Hg2CdSe2S(310) (space group Cmc21) was studied in DFT-r2SCAN, where its surface energy equals 0.22 J/m².
Within r2SCAN+rVV10, Ca3Cu2Sn2P4(0001) (space group P-3m1) is found to have a surface energy of 0.19 J/m².
Within r2SCAN+rVV10, the (0001) surface of Y5Ge3N (space group P63/mcm) is found to have a surface energy of 1.48 J/m².
Sc3HfSi8(111) (space group Pmm2) was studied in DFT-r2SCAN, where its surface energy equals 1.43 J/m².